Calculated properties

the CH₃N(CH₂)CH₂/Ni(111) adsorption system was studied in rev-vdW-DF2 (remark: this method missed its lab check), where its formation energy (gas-phase references: CH₄, NH₃, H₂) equals 2.52 eV.
Within r2SCAN-D4//ωB97X-D3(BJ), the gas-phase dissociative electron attachment e⁻ + SnMe(NMe2)2 → SnMe(NMe2)⁻ + NMe2 (remark: not checked against measurements) is found to have a thermochemical reaction threshold ΔE(0 K) of 0.48 eV.
wz-GaN containing compensating V_cation (2.08% of cation sites) and V_N (2.08% of N sites) (unstrained Ga₄₇N₄₇ supercell) was studied in r2SCAN+rVV10 (remark: not checked against measurements), where its longitudinal bulk acoustic wave velocity along the c axis, open circuit equals 7.87 km/s.
Within hybrid DFT (HSE06), Cr on Zr's site in monoclinic ZrO2 [P21/c] (with the pure elements as reservoirs) (remark: a hybrid suits this metal reservoir poorly; not checked against measurements) is found to have a ΔE_f(q = -2) with the Fermi energy at the VBM of 12.29 eV.